Ge(110):H (1 H per top Ge), etch step (*Ge)(*GeH)2GeH + HCl(g) → (*Ge)(*GeH)2GeCl + H2(g) (HCl replacing H), 1.36 nm² supercell by r²SCAN+rVV10 => zero-point energy correction to the barrier relative to the adsorbed reactant -0.03 eV, zero-point vibrational energy (ZPVE) contribution to the transition state energy relative to isolated reactants -0.01 eV, ΔZPE for reactant adsorption 0.02 eV, change in zero-point energy from isolated reactants to isolated products -0.08 eV